First-principles data

r2SCAN+rVV10 gives free-standing wz-GaN(101̄0) (bulk space group P6_3mc, thickness of 6 cation layers) (double-sided adsorption, 2 NH₃ per side per (2×1) cell of 33 Å²) (remark: not checked against measurements) a surface stress along the cell's 6.37 Å edge (positive if tensile) of -0.27 N/m, a surface stress perpendicular to the cell's 6.37 Å edge (positive if tensile) of -0.13 N/m and a magnitude of the shear surface stress along the cell's 6.37 Å edge of 0.00 N/m.